Computed values

HISS predicts that substitutional Hf on the Pt site (Hf_Pt) in L12 CrPt₃ (1 in 24) (remark: doubtful) has a net spin moment of the cell of 31.95 μB.

r2SCAN meta-GGA gives substitutional Bi on the Ti site (Bi_Ti) in Ruddlesden–Popper O₇Sr₃Ti₂ (I4/mmm, No. 139) (1 in 8) (remark: doubtful: the moment doesn't fit the electron count, so bands are partly filled on this k-mesh) a net spin moment of the cell of 0.778 μB and a largest spin moment on one atom of 0.146 μB.

r2SCAN meta-GGA gives substitutional Ir on the W site (Ir_W) in triclinic CuO₄W (1 in 4) (remark: not the ground state; doubtful: the moment doesn't fit the electron count, so bands are partly filled on this k-mesh) a net spin moment of the cell of 6.721 μB and a largest spin moment on one atom of 1.033 μB.

TASK gives substitutional Cl on the O site (Cl_O) (4-fold site) in O₃VZn (Cmcm, No. 63) (1 in 18) a net spin moment of the cell of 7 μB and a largest spin moment on one atom of 1.535 μB.

mBEEF predicts that substitutional Hf on the vanadium site (Hf_V) in trirutile O₆Ta₂V (1 in 4) (remark: not the ground state) has a net spin moment of the cell of 11 μB and a largest spin moment on one atom of 2.500 μB.

DD-RSH-CAM gives substitutional In on the Mg site (In_Mg) (site 1 of 3) in As₄CaMg₅ (P3̄m1, No. 164) (1 in 35) a net spin moment of the cell of 1 μB and a largest spin moment on one atom of 0.275 μB.

WC gives a neutral interstitial Li atom (Liᵢ) in BiO₃Sr (R3, No. 146) (30-atom cell) a net spin moment of the cell of 1 μB and a largest spin moment on one atom of 0.136 μB.

r2SCAN meta-GGA gives Mo substituting for Al in rhombohedral LaAlO3 (R-3c) (1 in 8) a net spin moment of the cell of 3 μB.